DFT results

When UOI (P4/nmm, tetragonal) (compare: mixture) is calculated with PBEsol against the same mixture, the PBEsol energy relative to the mixture of competing phases is 56 meV atom⁻¹.